Calculated properties

Within HSE06 on r2SCAN geometries, an In atom (with a share of the trapped electrons; neighbours O at 2.10, 2.14, 2.33 and 2.48 Å; nearest metal Zn at 2.66 Å; 2.98 Å from the defect) at interstitial H (charge -1; as a hydroxyl; nearest metals Zn at 2.5 Å, In at 2.6 Å, Zn at 2.6 Å, In at 3.0 Å and Zn at 3.0 Å) in low-density a-InGaZnO4 model with ρ = 4.75 g·cm⁻³ (remark: such values missed their lab check, which had only other elements; a learned potential made the glass; it may ionize in a larger cell; metals trap two of the electrons, and in HSE06 such forms are almost never as stable as charge +1) is found to have a quadrupole coupling C_Q of ¹¹⁵In of -351 MHz and a field-gradient asymmetry η of 0.57.